Calculated properties

## baria (BaO) [P6₃/mmc, no. 194], (101̄0) facet, 11.7 Å thin film
HSEsol results
ionization energy: 3.56 eV
experimental value: BaO (Fm-3m): ionisation energy = 5 eV (photoemission threshold)

## CaNiGa₄ [Pmma, no. 51]
DFT (PBEsol) results
bulk modulus K: 73 GPa

## MgPtAl₅ [P4/mmm, no. 123], neutral antisite magnesium on the platinum sublattice, supercell size: 28 atoms
HISS results
density of electronic states g(E) within roughly 0.4 eV on either side of the Fermi level: 0.276 states/eV per atom

## BaPt₂GeBi (100) surface [P2₁/m, no. 11], 9.5 Å thin film
HISS results
density of electronic states g(E) within roughly 0.2 eV on either side of the Fermi level: 0.383 states/eV per atom

## TlAg3Al2F10 [Pmm2]
rev-vdW-DF2 results
remark: doubtful: the cell and its end members may not have kept one structure
enthalpy of mixing ΔH_mix from the I4mm end members Tl₂AlF₅ and Ag₂AlF₅: 5.717 meV/atom

## MnFe (112̄0) surface [P6̄m2, no. 187], 7.3 Å thin film
N12 results
remark: doubtful
density of electronic states g(E) within roughly 0.2 eV on either side of the Fermi level: 1.266 states/eV per atom
spin polarization around the Fermi energy: 9.54 %
largest on-site spin moment: 2.771 Bohr magnetons

## Ba₂ZnSn (010) surface [P2₁/m, no. 11], 7.2 Å thin film
HISS results
electron affinity (EA): 2.73 eV

## RuPtNi₂Al₄ [P4mm, no. 99]
MS0 results
density of electronic states g(E) within roughly 0.4 eV on either side of the Fermi level: 0.359 states/eV per atom